DFT results

DFT-r2SCAN predicts that NpMnPb<sub>2</sub>S<sub>5</sub> [No. 36] has a number of electrons in occupied 5f states per Np atom of 3.9, an occupied Np 5f band center relative to the valence band maximum of -0.77 eV, a number of electrons in occupied 3p states per S atom of 4.7 and an occupied S 3p band center relative to the valence band maximum of -2.27 eV.
r2SCAN+rVV10 predicts that Tl3TbTm2Se6 [C2/m] has a number of electrons in occupied 6s states per Tl atom of 1.9, an occupied Tl 6s band center relative to the valence band maximum of -5.04 eV, a number of electrons in occupied 6p states per Tl atom of 0.9, a number of electrons in occupied 5d states per Tb atom of 1.8, a number of electrons in occupied 5d states per Tm atom of 1.8 and a number of electrons in occupied 4p states per Se atom of 4.6.
DFT-r2SCAN gives NbVRh2 [P4/mmm] a number of electrons in occupied 4d states per Nb atom of 4.2, a centroid of the occupied Nb 4d PDOS (E<sub>F</sub> = 0) of -2.89 eV, a number of electrons in occupied 3d states per V atom of 3.7, a centroid of the occupied V 3d PDOS (E<sub>F</sub> = 0) of -1.88 eV, a number of electrons in occupied 4d states per Rh atom of 8.2 and a centroid of the occupied Rh 4d PDOS (E<sub>F</sub> = 0) of -3.15 eV.
r2SCAN+rVV10 gives C<sub>20</sub>H<sub>10</sub>F<sub>2</sub>N<sub>2</sub>O<sub>2</sub> [No. 2] a number of electrons in occupied 2p states per N atom of 3.5, an occupied N 2p band center relative to the valence band maximum of -3.61 eV, a number of electrons in occupied 2p states per F atom of 5.3 and an occupied F 2p band center relative to the valence band maximum of -6.52 eV.
DFT-r2SCAN gives Cs<sub>2</sub>AgZnS<sub>5</sub>C<sub>5</sub>N<sub>5</sub> [No. 31] a number of electrons in occupied 5p states per Cs atom of 6.0, an occupied Cs 5p band center relative to the valence band maximum of -7.78 eV, a number of electrons in occupied 4d states per Ag atom of 9.9, an occupied Ag 4d band center relative to the valence band maximum of -2.64 eV, a number of electrons in occupied 3d states per Zn atom of 9.9 and an occupied Zn 3d band center relative to the valence band maximum of -5.95 eV.
DFT-r2SCAN gives Ru<sub>2</sub>GdP<sub>2</sub> [No. 139] a number of electrons in occupied 5d states per Gd atom of 2.2, a centroid of the occupied Gd 5d PDOS (E<sub>F</sub> = 0) of -3.41 eV, a number of electrons in occupied 4f states per Gd atom of 7.1, a centroid of the occupied Gd 4f PDOS (E<sub>F</sub> = 0) of -5.41 eV, a number of electrons in occupied 4d states per Ru atom of 7.4 and a centroid of the occupied Ru 4d PDOS (E<sub>F</sub> = 0) of -3.30 eV.
r2SCAN+rVV10 gives Y<sub>2</sub>CeK<sub>3</sub>S<sub>6</sub> [No. 12] a number of electrons in occupied 3p states per K atom of 6.0, an occupied K 3p band center relative to the valence band maximum of -14.57 eV, a number of electrons in occupied 5d states per Ce atom of 1.7, a number of electrons in occupied 4f states per Ce atom of 1.2, an occupied Ce 4f band center relative to the valence band maximum of -0.30 eV and a number of electrons in occupied 4d states per Y atom of 1.7.
DFT-r2SCAN gives Sn<sub>3</sub>GaIn<sub>4</sub>Ba<sub>2</sub> [No. 115] a number of electrons in occupied 4s states per Ga atom of 1.4, a centroid of the occupied Ga 4s PDOS (E<sub>F</sub> = 0) of -5.66 eV, a number of electrons in occupied 4p states per Ga atom of 2.2, a centroid of the occupied Ga 4p PDOS (E<sub>F</sub> = 0) of -2.58 eV, a number of electrons in occupied 5s states per Sn atom of 1.4 and a centroid of the occupied Sn 5s PDOS (E<sub>F</sub> = 0) of -7.64 eV.
r2SCAN+rVV10 gives C<sub>15</sub>H<sub>18</sub>N<sub>4</sub> [No. 2] a number of electrons in occupied 2p states per C atom of 2.8, an occupied C 2p band center relative to the valence band maximum of -5.77 eV, a number of electrons in occupied 1s states per H atom of 0.7, an occupied H 1s band center relative to the valence band maximum of -6.15 eV, a number of electrons in occupied 2p states per N atom of 3.5 and an occupied N 2p band center relative to the valence band maximum of -4.53 eV.
DFT-r2SCAN predicts that ZrScY<sub>2</sub> [No. 99] has a number of electrons in occupied 4d states per Y atom of 2.1, a centroid of the occupied Y 4d PDOS (E<sub>F</sub> = 0) of -1.02 eV, a number of electrons in occupied 3d states per Sc atom of 1.7, a centroid of the occupied Sc 3d PDOS (E<sub>F</sub> = 0) of -0.88 eV, a number of electrons in occupied 4d states per Zr atom of 3.1 and a centroid of the occupied Zr 4d PDOS (E<sub>F</sub> = 0) of -1.05 eV.
r2SCAN+rVV10 gives Ba<sub>5</sub>P<sub>5</sub>I<sub>3</sub> [No. 12] a number of electrons in occupied 5p states per Ba atom of 6.0, a centroid of the occupied Ba 5p PDOS (E<sub>F</sub> = 0) of -13.79 eV, a number of electrons in occupied 3p states per P atom of 4.2, a number of electrons in occupied 5p states per I atom of 5.7 and a centroid of the occupied I 5p PDOS (E<sub>F</sub> = 0) of -3.61 eV.
DFT-r2SCAN gives Na2PtCl6 [P21/c] a number of electrons in occupied 5d states per Pt atom of 8.0, an occupied Pt 5d band center relative to the valence band maximum of -3.38 eV, a number of electrons in occupied 3p states per Cl atom of 5.4 and an occupied Cl 3p band center relative to the valence band maximum of -1.85 eV.
DFT-r2SCAN predicts that Ni<sub>9</sub>WGe<sub>2</sub> [No. 123] has a number of electrons in occupied 4p states per Ge atom of 3.1 and a centroid of the occupied Ge 4p PDOS (E<sub>F</sub> = 0) of -5.14 eV.
r2SCAN+U predicts that PtFeO<sub>4</sub> [No. 65] has a number of electrons in occupied 3d states per Fe atom of 5.6, a centroid of the occupied Fe 3d PDOS (E<sub>F</sub> = 0) of -6.14 eV, a number of electrons in occupied 5d states per Pt atom of 7.4, a centroid of the occupied Pt 5d PDOS (E<sub>F</sub> = 0) of -4.53 eV, a number of electrons in occupied 2p states per O atom of 4.9 and a centroid of the occupied O 2p PDOS (E<sub>F</sub> = 0) of -3.76 eV.
r2SCAN+U predicts that Fe<sub>4</sub>AgLa<sub>3</sub>O<sub>12</sub> [No. 6] has a number of electrons in occupied 3d states per Fe atom of 5.6, a centroid of the occupied Fe 3d PDOS (E<sub>F</sub> = 0) of -6.18 eV, a number of electrons in occupied 2p states per O atom of 5.0 and a centroid of the occupied O 2p PDOS (E<sub>F</sub> = 0) of -3.11 eV.
DFT-r2SCAN predicts that YCuGa2 [Cmcm] has a number of electrons in occupied 4d states per Y atom of 2.2, a centroid of the occupied Y 4d PDOS (E<sub>F</sub> = 0) of -2.66 eV, a number of electrons in occupied 3d states per Cu atom of 9.7, a centroid of the occupied Cu 3d PDOS (E<sub>F</sub> = 0) of -3.60 eV, a number of electrons in occupied 4s states per Ga atom of 1.1 and a centroid of the occupied Ga 4s PDOS (E<sub>F</sub> = 0) of -6.86 eV.